1. LaCo2GeSb in P4/nmm: PBEsol+DMFT long-time d-shell moment in the paramagnet (maximum over sites) 0.518 μB, maximum short-time (τ = 0) d-shell moment 1.477 μB, ratio of the quasiparticle effective mass to the band mass 1.659
2. MnFe₅Co₆ in Cmmm: PBEsol+DMFT long-time d-shell moment in the paramagnet (maximum over sites) 1.528 μB, maximum short-time (τ = 0) d-shell moment 2.371 μB, ratio of the quasiparticle effective mass to the band mass 2.631
3. Ca₂VO₄ in I4/mmm: PBEsol+DMFT long-time d-shell moment in the paramagnet (maximum over sites) 0.637 μB, maximum short-time (τ = 0) d-shell moment 1.573 μB, ratio of the quasiparticle effective mass to the band mass 2.022
4. AgCu₄CoSn₂ in Pmm2, +2% biaxial strain in the (010) plane, other dimensions held: PBEsol+DMFT long-time d-shell moment in the paramagnet (maximum over sites) 1.069 μB, maximum short-time (τ = 0) d-shell moment 1.632 μB, ratio of the quasiparticle effective mass to the band mass 2.364
5. C6H18Cr2N12 in R-3, -0.8% uniaxial strain along [1-100]: PBEsol+DMFT long-time d-shell moment in the paramagnet (maximum over sites) 3.101 μB, maximum short-time (τ = 0) d-shell moment 3.257 μB
6. La₂Fe₂O₃S₂ in I4/mmm: PBEsol+DMFT long-time d-shell moment in the paramagnet (maximum over sites) 3.788 μB, maximum short-time (τ = 0) d-shell moment 3.819 μB
7. LaCuNb2O7Br in P4/mmm: PBEsol+DMFT long-time d-shell moment in the paramagnet (maximum over sites) 0.818 μB, maximum short-time (τ = 0) d-shell moment 0.927 μB
8. Cr₂NiAu in P4/mmm: PBEsol+DMFT long-time d-shell moment in the paramagnet (maximum over sites) 2.678 μB, maximum short-time (τ = 0) d-shell moment 3.204 μB
9. V₂Fe₃Al in P4/mmm: PBEsol+DMFT long-time d-shell moment in the paramagnet (maximum over sites) 0.686 μB, maximum short-time (τ = 0) d-shell moment 1.828 μB, ratio of the quasiparticle effective mass to the band mass 1.658
10. MnCN₂ in P6₃/mmc: PBEsol+DMFT (remark: not the ground state) long-time d-shell moment in the paramagnet (maximum over sites) 4.776 μB, maximum short-time (τ = 0) d-shell moment 4.799 μB
11. Mn2RuGaN in P4/mmm: PBEsol+DMFT long-time d-shell moment in the paramagnet (maximum over sites) 1.791 μB, maximum short-time (τ = 0) d-shell moment 2.552 μB, ratio of the quasiparticle effective mass to the band mass 4.155
12. Ta₃Mn₈Mg in P3m1: PBEsol+DMFT long-time d-shell moment in the paramagnet (maximum over sites) 0.733 μB, maximum short-time (τ = 0) d-shell moment 2.114 μB, ratio of the quasiparticle effective mass to the band mass 1.525
13. Hf2V3Rh in R-3m: PBEsol+DMFT long-time d-shell moment in the paramagnet (maximum over sites) 0.199 μB, maximum short-time (τ = 0) d-shell moment 1.915 μB, ratio of the quasiparticle effective mass to the band mass 1.222
14. Y₂CoIr₂Rh in C2/m: PBEsol+DMFT long-time d-shell moment in the paramagnet (maximum over sites) 0.459 μB, maximum short-time (τ = 0) d-shell moment 1.552 μB, ratio of the quasiparticle effective mass to the band mass 1.314
15. TaTcIrAl in P4/nmm: PBEsol+DMFT long-time d-shell moment in the paramagnet (maximum over sites) 0.056 μB, maximum short-time (τ = 0) d-shell moment 1.601 μB, ratio of the quasiparticle effective mass to the band mass 1.033
16. RuGaCl₆ in R-3, +3% biaxial strain in the (0001) plane, other dimensions held: PBEsol+DMFT long-time d-shell moment in the paramagnet (maximum over sites) 0.913 μB, maximum short-time (τ = 0) d-shell moment 1.473 μB